DFT results

* manganese(IV) chloride (P2/c, monoclinic), Cl_i (q = 0), cell size N_atoms = 30: DFT-HSE06 calculated widest gap near the Fermi level 1.421 eV, calculated gap between filled and empty levels 1.421 eV, net spin moment of the cell 19 μB, largest spin moment on one atom 3.746 μB
* BaMgCuAs2 (I-4m2), (100) surface, 4.2 Å film: DFT-r2SCAN mean distance to the nearest neighbour 2.597 Å, distance between the film's outermost nuclei 5.081 Å, shortest distance between two atoms 2.367 Å
* L21 ScPd2In, Au_Pd, substituted fraction x = 1/16: PET-OMat-S (machine-learned potential) substitution energy 0.40 eV
* VW (100) surface (P4/nmm, tetragonal), 9.2 Å thick layer: DFT-PBEsol density of states within about 0.2 eV of the Fermi level 1.087 states/eV per atom
* In4AsSb3 (P-1, triclinic), In_Sb (q = 0) (site 2 of 2), cell size N_atoms = 32: DFT-HSE06 density of states within about 0.4 eV of the Fermi level 0.406 states/eV per atom
* Ba2IrAuGe (110) surface (P4/nmm, tetragonal), 4.3 Å thick layer: DFT (LDA) (remark: doubtful: it includes the strain energy of another functional's geometry) surface energy 0.96 J/m2
* Y4N2BrCl5 (Cm, monoclinic): TPSS (remark: doubtful: it includes the strain energy of another functional's geometry) energy of formation -2.17 eV/atom
* YZnPS, P_S (q = 0) in a sheet, cell size N_atoms = 32: DFT (LDA) (remark: doubtful: the moment doesn't fit the electron count, so bands are partly filled on this k-mesh) calculated widest gap near the Fermi level 0.703 eV, calculated gap between filled and empty levels 0.000 eV
* Cu2Cr3TaS8 (P2/m, monoclinic), Co_Cu, substituted fraction x = 1/4: DFT-r2SCAN (remark: not the ground state) lattice constant a 5.751 Å, lattice constant b 6.919 Å, lattice constant c 5.968 Å, mean distance from the doped site to its 6 nearest neighbours 2.462 Å, change in volume per atom -0.610 %
* CuMn2Se4 (I41/amd, tetragonal): DFT-r2SCAN lattice constant a 7.392 Å, lattice constant c 10.46 Å
* Sb6Se2Te7 (Cm, monoclinic), 2D form, thickness of 2 layers: mTASK (remark: doubtful) electron affinity 3.58 eV
* HfNbTe4 (P-3m1, trigonal), Ta_Nb, substituted fraction x = 1/4: r²SCAN+D3(BJ) substitution energy 0.32 eV